DFT results

Our DFT code (PBE) gives the Sc-segregated Σ5(310) GB in Ag a work of separation of 1.59 J/m², a segregation energy of the least bound solute of -0.456 eV and a boundary expansion of 1.08 Å.
r²SCAN predicts that the (01-13) surface of KPt2Si (P-3m1) (remark: perhaps lowered by a distortion) has a surface energy of 0.36 J/m².
r²SCAN predicts that TiLaSbO<sub>6</sub> (P312, no. 149) has a magnetic moment of 0.00 μB per atom.
HSE gives lutetium scandium gallium oxide (Lu<sub>9</sub>Sc<sub>3</sub>Ga<sub>20</sub>O<sub>48</sub>) (R32, no. 155) a calculated band gap of 5.27 eV.
r²SCAN predicts that Si: the Si(001) surface with 2 F and 1 Si added, structure c6ad65 has an energy from the start of -0.37 eV.
GGA-PBEsol gives KVO3·H2O (Pna21) (compare: mixture) a volume in PBEsol of 12.42 Å³ per atom and a formation energy in PBEsol of -1.891 eV per atom.
RPBE gives the (103) surface of NiCu2Zn3 (P4/mmm) (remark: relaxed again to a volume 8% larger than its try's) an adsorption energy of H by RPBE of -0.29 eV, an adsorption energy of CH3 by RPBE of 1.21 eV and an adsorption energy of H less that of CH3 by RPBE of -1.50 eV.
r2SCAN+rVV10 gives tantalum rhenium oxide (TaReO<sub>6</sub>) (R-3, no. 148) a calculated least direct gap of 1.37 eV.
VASP (rev-vdW-DF2) gives ATO-framework SiO<sub>2</sub> at T = 355 K and P = 0.8 bar (Xe, single gas) a barrier through the crystal of 0.601 RT and a log10 of the Henry constant in mmol/(g bar) of 1.13.
BEEF-vdW gives the Na-La-Th compound Na<sub>3</sub>La<sub>2</sub>Th (P-3m1, no. 164) a density of 4.43 g/cm³ and a states at Fermi level of 0.96 per eV per atom.
r²SCAN gives cesium zinc tin fluoride (CsZnSnF<sub>5</sub>) (P-1, no. 2) a magnetic moment of 0.00 μB per atom.
r²SCAN gives UOTe (P4/nmm, no. 129) a largest atomic moment of 1.79 μB, a magnetisation of 0.38 T, a size of the spin polarisation at Fermi level of 65 % and a lead of parallel spins over the best other order of 6 meV per magnetic atom. Experiment gives it an ordered moment of 2 μB (PbFCl type, for U).
DFT-LDA gives NiLaGe<sub>2</sub>Si (I4mm, no. 107) a volume of 17.3 Å³ per atom.
VASP (PBE+U) gives the Sr–O defect in a layer of Ga<sub>17</sub>In<sub>19</sub>N<sub>36</sub> of thickness 10 nm a level above the valence edge of 0.3429 eV and an internal quantum efficiency at 1000 A/cm² of 43.4 %.
r²SCAN gives a (001)-oriented surface of Ta-Pt compound Ta<sub>2</sub>Pt (P4/nmm, no. 129) a work function of 4.88 eV.
r²SCAN gives LuSF (P-3m1) a magnetic moment of 0.00 μB per atom.